First-principles data

Formula	Space group	Case	Functional	Result
Pd5RuNb2	Pbam	neutral Pd vacancy defect (site 2 of 3), 32-atom cell, from the pure elements	MACE-MPA-0 (machine-learned potential)	E_f 2.06 eV
MoTa4Si3C8	P3m1	neutral Si vacancy defect (site 2 of 3), 48-atom cell	DFT-r2SCAN	average DOS within approximately ±0.4 eV of the Fermi level 0.359 states/eV per atom
CuBi3O6	P2/m	-	MACE-MPA-0+D3(BJ) (machine-learned potential)	lowest optical phonon frequency at Γ (imaginary shown as negative) 62.88 1/cm
(100) Hg5Mn2 surface	P4/mbm	14.6 Å film	HSEsol	computed band gap 0.00 eV